Computed values

m-hafnium(IV) oxide, Sn_Hf-N_O associate, charge +2, spin 1/2, on the O site with 3 Hf at a mean 2.08 Å, about C1 symmetry, nucleus: Hf with 6 O at 2.05 to 2.23 Å and 1 N at 2.24 Å, 2.24 Å from the atom with the most spin by DD-PBE0 on HSE06 geometries => atomic spin population (Voronoi partitioning) -0.004 electrons
3C-carborundum (F-43m, cubic), Va_C-P_Si associate, 3C polytype, charge +2, spin 1/2, about C3v symmetry, nucleus: Si with 4 C at 1.88 to 1.89 Å, 4.43 Å from the atom with the most spin, mean of 3 alike by r²SCAN on HSE06 geometries => atomic spin population (Voronoi partitioning) 0.002 electrons